Computed values

compound & symmetry & system & theory & remark & result \\
\hline
otherwise H-passivated Si(001)-2×1 surface & - & reaction GeCl2(g) → GeCl2* (addition to dangling bonds; the Ge atom bridges the two sites) at the two atoms of one dimer (bare Si and bare Si), slab model with a 2.36 nm² lateral cell & HSE06-D3(BJ)//r2SCAN+rVV10 with a ωB97M-V cluster correction & r2SCAN+rVV10 missed its lab check on barriers; a barrierless path may exist; a lower path may exist & activation energy from the adsorbed state 1.57 eV; transition state energy with respect to the isolated reactants -0.81 eV; E$_{a}$,rev 0.84 eV \\
4H-SiC(0001) surface with each topmost Si atom capped by one H atom & - & O atom (in OH; bonded to H, and to Si of the surface; donating an H bond to O) of reacted H2O2 (split into OH (with H from the slab, on Si) and H2O (with no bond to the surface)), surface coverage 1.02 nm⁻² & PBEsol ΔSCF on r2SCAN+rVV10 geometries & not checked against measurements; other products may be lower & ΔE$_{B}$(O 1s) relative to gas-phase H$_{2}$O$_{2}$ (O bonded to H and O) -4.41 eV \\
amorphous In-Ga-Zn oxide (In:Ga:Zn = 1:1:4) & - & In atom (bonded to 5 O; 3.80 Å from the defect) at an O vacancy holding one H (charge -1; as H on metal; the missing O was bonded to 1 In and 3 Zn; nearest metals Ga at 1.5 Å, In at 1.8 Å, Zn at 2.5 Å, Zn at 2.6 Å and Zn at 3.3 Å) & HSE06 on r2SCAN geometries & such values missed their lab check, which had only other elements; a learned potential made the glass; metals trap two of the electrons, and in HSE06 such forms are almost never as stable as charge +1 & C_Q (e²qQ/h) of ¹¹⁵In -55 MHz \\
intact Ga–O bond near the amorphous Al$_{2}$O$_{3}$/amorphous InGa$_{3}$Zn$_{2}$O$_{8}$ interface & - & 0.9 Å into the amorphous InGa3Zn2O8 from interface 2, total charge 0, reaction: Ga-O + H2 → Ga-H + H-O & r2SCAN+rVV10 + transition-state theory with a kT/h prefactor & one path at one site in one model; not checked against measurements & order of magnitude, log10(k/s⁻¹), of the forward rate with zero-point vibrational energy correction at 125 °C 0.6; order of magnitude, log10(k/s⁻¹), of the forward rate with zero-point vibrational energy correction at 400 °C 5.8; zero-point-corrected log10 of the reverse reaction rate in s⁻¹ at 125 °C 10.6; zero-point-corrected log10 of the reverse reaction rate in s⁻¹ at 400 °C 11.8 \\
a free-standing (110) film of 6 cation layers cut from polar orthorhombic (Pca21) Hf0.5Zr0.5O2 & - & polar axis c, Hf and Zr in alternate planes, bare & one-shot HSE06 on r2SCAN+rVV10 orbitals and geometries & this method missed its lab check; the k-mesh can miss a band edge & ionisation potential from the bulk valence band maximum averaged over the two faces 6.92 eV \\
H-transfer step from adsorbed CH$_{3}$NH to the Co(0001) surface, CH$_{3}$NH* → CH$_{3}$N* + H* & - & - & r2SCAN+rVV10//rev-vdW-DF2 & the same calculation in rev-vdW-DF2 missed its lab check & E$_{a}$ from the adsorbed reactant 0.62 eV \\
Mo & #229 & interstitial H paired with interstitial N, 108-site cell, d(H–N) = 3.56 Å, 1 host neighbor in common, CN(H–Mo) = 4, CN(N–Mo) = 6 & r2SCAN meta-GGA & - & change in relaxation volume upon pair formation -0.1 Å^3; largest displacement among the host lattice atoms 0.37 Å; H Bader charge -0.52 e; closest H-Mo contact 1.82 Å; N Bader charge -1.51 e; closest N-Mo contact 1.94 Å \\
Al(CH$_{3}$CH(CH$_{2}$)CH$_{3}$)3Cl adsorbed on the Al/Rh-terminated RhAl(110) surface & - & - & RPBE//rev-vdW-DF2 & the same calculation in rev-vdW-DF2 missed its lab check & formation energy ΔE$_{f}$ with respect to solid aluminum and gaseous CH$_{4}$, HCl and H$_{2}$ 9.39 eV \\
intact N$_{2}$ molecule in the interstitial space of amorphous In–Ga–Zn oxide (In/Ga/Zn = 3/1/1) & - & at the edge of a void, where it stays intact as N$_{2}$ at net charge 0, neither N attached to a metal, electron chemical potential at the CBM, N$_{2}$ gas reservoir & DD-PBE0 & a learned potential made the glass; not checked against measurements; without dispersion; one site in one model & energy required to form the defect in charge state 0 1.57 eV \\
alpha-CaF$_{2}$ & - & In$_{\mathrm{Ca}}$ defect, dopant-favourable growth limit, (Δμ_In, Δμ_Ca) = (0, -5.21) eV with respect to the elements & r2SCAN with HSE06 band edges & an unsure finite-size correction; not checked against measurements & defect formation energy at the valence band maximum (q = -3) 25.42 eV \\
the aqueous oxidation of the In-As bond of In(OH)2(H2O)-AsH2 (a cluster model of InAs) by Br2 & - & 3 further explicit waters, etchant at 1 mol/L, multistep oxidation & ωB97M-V/SMD//B3LYP-D4 & this method missed its lab check; no saddle was found, so a constrained structure stands in for it; includes the metal's uptake of water; the metal may hold too few waters & electronic energy of the first transition state relative to the separated reactants (As-Br forms and Br-Br breaks) -64.7 kJ/mol; electronic energy of the second transition state relative to the separated reactants (As-Br forms and In-As breaks) -254.0 kJ/mol \\
amorphous InGaZnO_x (In/Ga/Zn molar ratio 2/1/1) & - & O atom (neighbours Ga at 2.00 Å (which has 5 O), In at 2.06 Å (4 O), In at 2.27 Å (5 O), In at 2.31 Å (3 O); 2.82 Å from the defect) at an O vacancy holding one H (charge -1; as H on metal; the missing O was bonded to 4 In; nearest metals In at 1.9 Å, In at 2.4 Å, In at 2.7 Å, In at 2.9 Å and In at 3.5 Å) & HSE06 on r2SCAN geometries & such values missed their lab check; a learned potential made the glass; it may ionize in a larger cell; metals trap two of the electrons, and in HSE06 such forms are almost never as stable as charge +1 & electric quadrupole coupling constant C_Q of the O-17 nucleus -3.76 MHz; electric field gradient asymmetry parameter 0.77 \\
beta-Si$_{3}$N$_{4}$ & - & In$_{\mathrm{Si}}$ defect, In shifted off its lattice site (interstitial-like, adjacent vacancy), net defect charge -3, no phonon scattering by carriers, direction-averaged & HSE06 (partly with r2SCAN force constants) + T-matrix and Boltzmann transport & the same calculation in r2SCAN missed its lab check on dopants that give free carriers; the defect's scattering is probably a little low; this method makes the pure crystal's conductivity far too high; a defect's relative effect may be much too large & defect density threshold for 10% suppression of κ$_{ph}$ at T = 300 K 2e+18 cm^-3; defect density threshold for 50% suppression of κ$_{ph}$ at T = 300 K 3e+19 cm^-3 \\
m-HfO$_{2}$ & - & Ir$_{\mathrm{Hf}}$ defect, total magnetic moment 1 μB for q = -2 and 0 μB for q = -3 & HSE06 hybrid DFT & one charge is never the lowest (negative U) & (2-/3-) thermodynamic transition level above the valence band edge 4.10 eV; (2-/3-) thermodynamic transition level below the conduction band edge 1.62 eV \\
ion-pair production in the gas phase (e + CH$_{3}$CHF$_{2}$ → CH$_{3}$CHF⁺ + F⁻ + e) & - & parent molecule: 1,1-difluoroethane & r2SCAN-D4//ωB97X-D3(BJ) & not checked against measurements & 0 K thermochemical threshold energy 9.67 eV \\
HCHO* on Al-terminated RuAl(100) & - & - & rev-vdW-DF2 & this method missed its lab check & ΔE$_{ads}$ (negative for stable adsorption) -1.89 eV; energy of formation from CH$_{4}$(g), H$_{2}$O(g) and H$_{2}$(g) 0.44 eV \\
the gas-phase reaction Rh(dmap)3 + NH3 → Rh(NH2)(dmap)2 + Hdmap & - & dmap: 1-dimethylamino-2-propoxo & r2SCAN-D4//PBE0-D3(BJ) & not checked against measurements; the saddle lies below the separated products; the reactants first form a complex; the barrier from the reactants' complex may be much higher & Δ‡H (one step, 298 K, from separated reactants) -7.7 kJ/mol \\
the reaction Co(CH2CHCH2)(CO)* → Co(CH2CHCH2)* + CO* on Al/Co-terminated CoAl(110) & - & - & r2SCAN+rVV10//rev-vdW-DF2 & the same calculation in rev-vdW-DF2 missed its lab check; the energy of spin polarization is rev-vdW-DF2's; the program warned about an electronic state; may be too high, as its change with spin is borrowed; the slab's lower magnetic state isn't used & E$_{a}$ from the adsorbed reactant 0.36 eV \\
gaseous SbFCl2 & - & name: dichlorofluoroantimony & ωB97X-D3(BJ) & - & ω_1 (harmonic, 6 modes in ascending order) 130 cm^-1; ω_2 (harmonic, 6 modes in ascending order) 170 cm^-1; ω_3 (harmonic, 6 modes in ascending order) 191 cm^-1; ω_4 (harmonic, 6 modes in ascending order) 384 cm^-1; ω_5 (harmonic, 6 modes in ascending order) 401 cm^-1; ω_6 (harmonic, 6 modes in ascending order) 641 cm^-1 \\
I-substituted β-Ga$_{2}$O$_{3}$ (C2/m, I on O sites, I/(I+O) = 2.78 at.%, 1.6×10²¹ cm⁻³) & - & periodic array of neutral dopants, site beside 3 Ga (1 of them tetrahedral), at the undoped r2SCAN lattice, no spin-orbit coupling & TASK on r2SCAN geometries & not checked against measurements; forms that distort the whole host were lower; the valence band edge is ill-defined & theoretical mean energy of the lowest impurity band in the gap (above the valence band edge) 0.45 eV; theoretical bottom of the lowest impurity band in the gap (above the valence band edge) 0.20 eV; theoretical top of the lowest impurity band in the gap (above the valence band edge) 0.70 eV; filling of the lowest impurity band in the gap 100 %; share on I of the lowest impurity band in the gap 35 %; share on I's neighbors of the lowest impurity band in the gap 5 % \\
gaseous FeCl2(CO)2 & - & name: dicarbonyldichloroiron & ωB97M-V//ωB97X-D3(BJ) & - & ground-state 2S + 1 value 5 \\
amorphous SiO2 with 4.1 OH per nm² & - & reaction O-H* + HfCp(NMe2)3 → O-Hf(C5H5)(NMe2)2* + HNMe2 (HfCp(NMe2)3 = (cyclopentadienyl)tris(dimethylamido)hafnium) at a full inhibitor layer of butyl(dimethylamino)dimethylsilane (bound by SiMe2(nBu)(NMe2) + H* → SiC6H15* + C2H7N; 2.1 per nm²), less one molecule per cell,, 1.45 nm² cell, gas at 10 Pa & transition-state theory on HSE06-D3(BJ)//r2SCAN+rVV10 & not checked against measurements; an unconfirmed saddle; one patch of a glass that a learned potential made; the slab has a lower form; with estimated vibrations & activation energy for reaction out of the adsorbed state from the Arrhenius equation at 250 °C 0.09 eV; log10 of the forward rate constant from the adsorbed state (s⁻¹) at 250 °C 10.8; log10 of the reverse rate constant in s⁻¹ at 250 °C 5.5; log10 of the reaction probability per impingement at T = 250 °C 0.0 \\
non-crystalline In-Ga oxide of metal composition In:Ga = 1:2 & - & Ga atom (bonded to 4 O; 4.00 Å from the defect) at an O vacancy holding two H (charge 0; as two H on metals; the missing O was bonded to 4 Ga; nearest metals Ga at 1.6 Å, Ga at 2.1 Å, Ga at 2.3 Å, Ga at 2.3 Å and Ga at 3.2 Å) & HSE06 on r2SCAN geometries & such values missed their lab check; a learned potential made the glass; the sign means little, as η is near 1 & ⁷¹Ga QCC (C_Q) -14.9 MHz \\
gaseous RhCp(NH3)⁻ & - & rearranged, anion of: ammine(cyclopentadienyl)rhodium & ωB97M-V//ωB97X-D3(BJ) & the ion is at best metastable & ground-state 2S + 1 value 2 \\